DFT results

DFT-r2SCAN gives the (110) surface plane of tetragonal Ca2Pd9Hg (space group P4/mmm, tetragonal) a vacuum work function of 4.00 eV. DFT-r2SCAN predicts that the (211) surface plane of cubic Laves phase NbCo2 has a vacuum work function of 4.40 eV. DFT-r2SCAN predicts that the (111) surface plane of orthorhombic BaRu2Si2 (space group Fddd, orthorhombic) has a vacuum work function of 2.82 eV. r2SCAN+rVV10 predicts that the (013) surface of HfCoP (space group Pnma) (no spin) has a vacuum work function of 4.04 eV.